Simulation summary

According to DFT-HSE06, the point defect Sc_Al in alpha-Al2O3 in R-3c (charge -1, spin 1/2, about C1 symmetry, nucleus: Al with 6 O at 1.84 to 2.00 Å, 2.84 Å from the atom with the most spin, mean of 2 alike) (remark: the isotropic part lacks core polarization) has an a_iso(²⁷Al) of 8.09 MHz and a b(²⁷Al) = (A∥ − A_iso)/2 of 0.60 MHz.